Computed values

otherwise H-covered Si(110), band of the bend of SiH bonded to three Si (4 modes per cell) at the reacting site after the step Cl* + H* → HCl(g) (at two bonded surface atoms (Si-Cl and Si-H)), 1.3 nm² cell by PBEsol (remark: not checked against measurements; the product may have lower forms) → infrared intensity (per cell, field normal to the surface) 1.4 km/mol
hydroxylated α-cristobalite SiO₂(101) (single silanols, 4.9 OH/nm²), band of the umbrella of CH3 bonded to N (mixed with the antisymmetric deformation of CH3 bonded to Si; 2 modes per cell) at the reacting site after the step O-H* + SiMe2(NMe2)2 → O-SiMe2(NMe2)* + HNMe2, cell area 1.6 nm² by r2SCAN+rVV10 (remark: not checked against measurements; the product may have lower forms) → infrared intensity (per cell, field normal to the surface) 1.9 km/mol